First-principles data

[rVV10] C₁₆H₁₆N₂Se₄ (P1̄): me* = 2.30 m_0
[rev-vdW-DF2] rhombohedral phosphorus, +1% uniaxial strain along [1-100]: D(E) averaged from about 0.2 eV below to about 0.2 eV above EF = 0.138 states/eV per atom, strain energy per atom = 0.566 meV/atom, uniaxial stress (tension positive) = 1.012 GPa
[PBEsol] TiRh₂Al₅ (P2/m): bulk modulus = 148 GPa
[PBEsol] ScPt₃Ge (P4mm): lowest zone-center optical phonon frequency (negative if imaginary) = 96.99 1/cm
[r²SCAN] Sc5Ag4Al (P4/mmm), +1.5% biaxial strain in the (100) plane, other dimensions held: D(E) averaged from about 0.2 eV below to about 0.2 eV above EF = 0.668 states/eV per atom, strain energy per atom = 4.931 meV/atom, mean in-plane stress (negative in compression) = 2.595 GPa
[r²SCAN] Pb₂SnMg₂Se₅ (I4mm): volume per atom = 26.2 Å3/atom
[r2SCAN+D3(BJ)] WTiS2Se2 (P-6m2), -2.4% biaxial strain in the (0001) plane: lattice parameter along the a axis = 3.236 Å, unit-cell parameter c = 12.60 Å, mass per unit volume = 6.594 g/cc, ⟨dNN⟩ = 2.463 Å, min. Ti–1NN distance = 2.407 Å, longest Ti bond length in the first coordination shell = 2.407 Å
[SevenNet-l3i5 (machine-learned potential)] Cd₆Au (R3̄): lowest zone-center optical phonon frequency (negative if imaginary) = 34.80 1/cm
[mTASK] NaP₃O₄Br₂ (Amm2): orientationally averaged effective hole mass (harmonic average) = 0.735 m_0
[HSE06+D3] C₈H₁₂N₄ (P1̄), +1.2% uniaxial strain along [001]: longest C bond length in the first coordination shell = 1.529 Å
[PBEsol] rubidium orthosilicate (P1̄): volume per atom = 19.9 Å3/atom
[MS-B86bl] SrMnIrAs₂ (F222): D(E) averaged from about 0.4 eV below to about 0.4 eV above EF = 0.435 states/eV per atom, largest local magnetic moment (spin contribution) = 2.951 Bohr magnetons
[LDA] HgMg₂S₂Te (P3m1), +1% uniaxial strain along [0001], other dimensions held: strain energy per atom = 0.641 meV/atom, uniaxial stress (tension positive) = 0.779 GPa
[HSE06] AlCrRh₄Ga₂ (P4/mmm), at 9 GPa: net magnetization = 0.00 μB per atom
[r²SCAN] Lu2Co3NiSi4 (C222): D(E) averaged from about 0.4 eV below to about 0.4 eV above EF = 0.565 states/eV per atom
[PBEsol] Zr₄HfMoN₆ (C2/m): ΔEf = -1.35 eV atom⁻¹
[PBEsol] Sr₂Cu₂MgO₂Se₂ (I4/mmm), at 16 GPa: orientationally averaged effective hole mass (harmonic average) = 0.469 m_0
[PET-OMAD-S (machine-learned potential)] L12 YPd3 (Pm-3m): arithmetic mean of the Voigt and Reuss shear moduli = 57.31 GPa, VRH Young's modulus = 150.8 GPa, second-order elastic constant C11 = 193.0 GPa, second-order elastic constant C12 = 108.5 GPa, second-order elastic constant C44 = 70.30 GPa, Poisson's ratio (Voigt–Reuss–Hill average) = 0.316
[DD-PBE0] Al₆Se₅S (P3m1), +1.5% biaxial strain in the (0001) plane: calculated band-gap energy = 2.07 eV
[TPSS] Cu₂ZnI₄ (Fmm2) (remark: doubtful: it includes the strain energy of another functional's geometry): ΔEf = -0.34 eV atom⁻¹
[LAK] Ta₄NbGa₃ (I4/mmm): ΔEf = -0.19 eV atom⁻¹
[PET-OMat-S (machine-learned potential)] HfZr3Ni2Ge2Si2 (Cm), at 2.5 GPa: volume per atom = 16.1 Å3/atom
[SCAN] SrPd2In (Pmma): calculated band-gap energy = 0.00 eV
[r²SCAN] AgCo₅Al₆ (Cmmm) (remark: doubtful): volume per atom = 12.2 Å3/atom